Simulation summary

1. rearranged form of bare C54-TiSi2(001), after adsorbing 5.1 H per nm², 1.57 nm² slab cell: r2SCAN+rVV10 (remark: from a provisional projection) initial average ICOHP of the back bonds to silicon and titanium left intact by the modification, for surface titanium that binds 1 of the introduced hydrogen atoms -1.84 eV, avg. ICOHP of intact Ti–Si/Ti–Ti back bonds, after modification, surface Ti with 1 added H -1.70 eV